## ordered Ge₀.₂₅Sn₀.₆₂₅Si₀.₁₂₅ (space group Cmm2), (001) biaxial strain, ε∥ = +3%, ε⊥ = 0
r2SCAN results
lowest optical phonon at the zone centre (negative if imaginary): 45.47 cm⁻¹